Simulation summary

GaAl2P3 in I-4m2, +2% biaxial strain in the (001) plane by r2SCAN meta-GGA -> minimum optical phonon frequency ω_min at the Γ point (imaginary modes negative) 120.2 cm⁻¹, κl,avg (300 K) 43.26 W/(m·K), lattice thermal conductivity perpendicular to the c axis at room temperature 50.04 W/(m·K), direction-averaged lattice contribution to the thermal conductivity at room temperature with every element isotopically pure 44.28 W/(m·K)
NbZn2 in P6/mmm by WC -> minimum optical phonon frequency ω_min at the Γ point (imaginary modes negative) 78.82 cm⁻¹
HgK2S2Se2Si in C2 by PET-OMAD-S+D3(BJ) (machine-learned potential) -> minimum optical phonon frequency ω_min at the Γ point (imaginary modes negative) 55.76 cm⁻¹
Co2CuGe4MnSc2 in C222 by GGA-PBEsol -> minimum optical phonon frequency ω_min at the Γ point (imaginary modes negative) 72.00 cm⁻¹
ordered CsBa0.25Sr0.75Bi in I-42m, -1.6% biaxial strain parallel to (001) by r2SCAN meta-GGA -> minimum optical phonon frequency ω_min at the Γ point (imaginary modes negative) 27.57 cm⁻¹
AlNb5 in Cmmm, at 7.5 gigapascals by r2SCAN meta-GGA -> minimum optical phonon frequency ω_min at the Γ point (imaginary modes negative) 114.0 cm⁻¹
As3KMg4 in R-3m, fixed KMg4Sb3 cell by PBEsol+D3 -> minimum optical phonon frequency ω_min at the Γ point (imaginary modes negative) 62.59 cm⁻¹
CoPtSi4 in P4/mmm by GGA-PBEsol -> minimum optical phonon frequency ω_min at the Γ point (imaginary modes negative) 133.6 cm⁻¹, phonon-limited in-plane resistivity ρab at room temperature 12.64 μΩ-cm, phonon-limited resistivity along the c axis at room temperature 17.97 μΩ-cm, electron-phonon coupling parameter 0.333, electron mean free path λ (300 K) 12.74 nm
C4Hf3Nb in Cmmm by HSE06 hybrid DFT -> minimum optical phonon frequency ω_min at the Γ point (imaginary modes negative) 134.7 cm⁻¹
Al3NPSb in P3m1 by GGA-PBEsol -> minimum optical phonon frequency ω_min at the Γ point (imaginary modes negative) 44.22 cm⁻¹
Cd2Zn4S5Se in R3m by GGA-PBEsol -> minimum optical phonon frequency ω_min at the Γ point (imaginary modes negative) 29.35 cm⁻¹
kotulskite (palladium monotelluride) in P63/mmc, [1-100] axis strained uniaxially by +2.4% by GGA-PBEsol -> minimum optical phonon frequency ω_min at the Γ point (imaginary modes negative) 64.75 cm⁻¹
BrClH2K4 in P2/m, at 2 gigapascals by r2SCAN meta-GGA -> minimum optical phonon frequency ω_min at the Γ point (imaginary modes negative) 54.81 cm⁻¹, mean high-frequency relative permittivity 2.545, static refractive index n(0) averaged over directions 1.595
InGa2Al3Sb6 in P3m1, at 3 GPa by MACE-MPA-0 (machine-learned potential) -> minimum optical phonon frequency ω_min at the Γ point (imaginary modes negative) 26.29 cm⁻¹
Y3Co2Ga in P4/mmm, -0.75% biaxial strain in the (001) plane by r2SCAN meta-GGA -> minimum optical phonon frequency ω_min at the Γ point (imaginary modes negative) 78.06 cm⁻¹
full-Heusler Co2GaMn, -1% biaxial strain parallel to (111) by PET-OMat-S (machine-learned potential) -> minimum optical phonon frequency ω_min at the Γ point (imaginary modes negative) 226.6 cm⁻¹